r2SCAN run on rutile VO2 [P42/mnm], C substituting for O, 1 in 16 finished: lattice constant a = 4.590 Å, lattice constant c = 2.840 Å, mean distance from the doped site to its 3 nearest neighbours = 1.931 Å, change in volume per atom = 2.514 %
vdW-DF2 run on CaZn₂ [P6₃/mmc] finished: density of states within about 0.4 eV of the Fermi level = 0.480 states/eV per atom
HSE06 run on Zr₂Al₂Si₂C₅ [R3̄m], O incorporated on the C sublattice (4-fold site), 1 of 15 replaced finished: substitution energy = -2.4 eV
PET-OMat-S (machine-learned potential) run on Mg₂AgAlTe₄ [I4̄2m], Cd incorporated on the Al sublattice, 1 of 5 replaced finished: substitution energy = 0.4 eV
HSEsol run on NaCaCoH₆ [F4̄3m], (110)-oriented surface, thickness t = 4.9 Å finished: calculated smallest direct gap = 4.723 eV
WC run on Ca₃Mg₄ [I4/mmm], (101)-oriented surface, thickness t = 7.4 Å finished: calculated band gap = 0.0 eV
PBEsol run on Zr₂TiC₂ [C2/m], (010)-oriented surface, thickness t = 7.0 Å finished: density of states within about 0.2 eV of the Fermi level = 0.535 states/eV per atom
SOGGA run on Cd₃SeTe₂ [Cc], (010)-oriented surface, thickness t = 20.2 Å finished: ionization potential = 5.3 eV
PBEsol run on Zr6Sn2O [P4/mnc], neutral Sn vacancy, 36-atom cell finished: density of states within about 0.4 eV of the Fermi level = 0.806 states/eV per atom
SCAN run on Pd₄Bi₄TeSe₃ [R3] (remark: doubtful: it includes the strain energy of another functional's geometry) finished: energy of formation = -0.4 eV per atom
HSE06 run on MgRhZn, thin (001)-oriented layer, approximately 14 Å thick, indexed in the ordered unit cell, with Cd on the outermost Mg sites finished: calculated band gap = 0.0 eV
HSE06 run on MgHgZnS3 [Imm2], (100) surface, 7.9 Å film finished: calculated band gap = 2.5 eV
HSE06+D3(BJ) run on Hf2S2SeTe [P1], neutral Li interstitial, 24-atom cell finished: density of states within about 0.4 eV of the Fermi level = 0.222 states/eV per atom
PET-OMat-S (machine-learned potential) run on NbFeIrAl [F4̄3m], (110)-oriented surface, thickness t = 6.4 Å finished: surface energy = 2.0 J/m²
WC run on Cs₂TeI₄ [I4/mmm], (101)-oriented surface, thickness t = 12.9 Å finished: electron affinity = 3.3 eV
r2SCAN run on InGa3Sb4 [Pm], neutral In vacancy, 32-atom cell finished: mean outward shift of the defect site's first shell of neighbours = -0.393 Å, largest shift of a host atom = 0.481 Å
HSE06 run on Sn₂Ge₄SeTe₅ [P3m1] finished: calculated widest gap near the Fermi level = 0.591 eV, calculated gap between filled and empty levels = 0.591 eV
PBEsol run on W5Mo7 [C2/m], (100) surface, 13.3 Å film finished: surface energy = 3.3 J/m²
PBEsol run on Ti5Mn3In [Imm2] finished: volume = 15 Å³ per atom
PET-OMat-S (machine-learned potential) run on AgTeI [C2/m], (110)-oriented surface, thickness t = 11.7 Å finished: surface energy = 0.2 J/m²
r2SCAN run on Sr3In4Ge2 [C2/m] finished: volume = 29 Å³ per atom
HSE06 run on Rh₃Sn [Pm3̄m] finished: density of states within about 0.4 eV of the Fermi level = 0.563 states/eV per atom
r²SCAN+SOC run on metallic silver, substitutional In, 1 of 27 replaced (remark: doubtful) finished: density of states within about 0.4 eV of the Fermi level = 0.305 states/eV per atom
PBEsol run on Ni₅Ge [Cmme], (110)-oriented surface, thickness t = 4.0 Å finished: net moment = 0.3 μB per atom